Compound & Case & Theory & Ionization potential (IP) [eV] \\
\hline
PbAt$_{2}$ & 2D sheet, two monolayers in the same orientation, astatine above lead & rev-vdW-DF2 & 6.0 \\